Crystal; Symmetry; Theory; Result
Ba2PdAgC; P4/mmm; PBEsol; "C33 211.2 GPa; C44 13.63 GPa; Drude plasma energy ħω_p averaged over directions 3.800 eV; in-plane Drude plasma frequency 2.890 eV; c-axis Drude plasma frequency 5.160 eV; directionally averaged resistivity–mean free path product 18.72 10⁻¹⁶ Ω m²"
PdPbF6; R-3m; PBEsol; "C33 144.9 GPa; C44 24.87 GPa; νH 0.378; speed of sound (longitudinal, polycrystalline) 3.553 km/s; aggregate shear-wave velocity VS 1.574 km/s; Debye characteristic temperature from elastic data 223.0 K"
CaNi2InZn2; P-3m1; PBEsol; "C33 72.88 GPa; C44 35.83 GPa; νH 0.281; speed of sound (longitudinal, polycrystalline) 4.319 km/s; aggregate shear-wave velocity VS 2.383 km/s; Debye characteristic temperature from elastic data 307.5 K"
Hf2N2S; P-3m1; PBEsol; "C33 281.5 GPa; C44 103.4 GPa; νH 0.290; speed of sound (longitudinal, polycrystalline) 5.474 km/s; aggregate shear-wave velocity VS 2.976 km/s; Debye characteristic temperature from elastic data 411.3 K"
NaNbS3; R-3; vdW-DF-cx; "C33 37.38 GPa; C44 11.15 GPa; νH 0.317; speed of sound (longitudinal, polycrystalline) 4.189 km/s; aggregate shear-wave velocity VS 2.169 km/s; Debye characteristic temperature from elastic data 256.5 K"
MgVGe; P4/nmm; HSEsol; "C33 220.7 GPa; C44 59.41 GPa; νH 0.254; speed of sound (longitudinal, polycrystalline) 6.052 km/s; aggregate shear-wave velocity VS 3.476 km/s; Debye characteristic temperature from elastic data 454.6 K"
Y2LuGaN; P4/mmm; PBEsol; "C33 218.0 GPa; C44 68.76 GPa; Drude plasma energy ħω_p averaged over directions 3.325 eV; in-plane Drude plasma frequency 3.347 eV; c-axis Drude plasma frequency 3.279 eV; directionally averaged resistivity–mean free path product 21.79 10⁻¹⁶ Ω m²"
K3Ta2AsO9; P-3m1; PBEsol; "C33 352.4 GPa; C44 146.5 GPa; νH 0.220; speed of sound (longitudinal, polycrystalline) 7.533 km/s; aggregate shear-wave velocity VS 4.514 km/s; Debye characteristic temperature from elastic data 653.5 K"